[HISS] sapphire (Al2O3), P at the O position (P_O), net magnetization 0 μB (q = +7), 1 μB (q = +6) (remark: it has rearranged away from the named sites; one charge is never the lowest (negative U); the same atoms are lower as another defect; an unsure charge correction; such barriers missed their lab check, and real ones can be far lower): Marcus electron-capture barrier, q = +7 = 1.60 eV, height of the crossing point above the initial-state minimum in the configuration coordinate diagram, hole capture at q = +6 = 0.57 eV, Marcus barrier for hole capture in charge state +6 = 0.68 eV
[PBEsol ΔSCF on r2SCAN+rVV10 geometries] (111) face of TiN with NH filling all positions of the missing next nitrogen layer, surface N atom (bonded to 6 Ti; 2.3 Å below the surface's top heavy atom; one of 12 alike) (remark: its lab check passed, but had no case like this; an idealized termination): N 1s core-level binding energy (CLBE, Fermi-level reference, aligned to one measured peak) = 397.33 eV, EB(N 1s) − EB(substrate N 1s) = -0.11 eV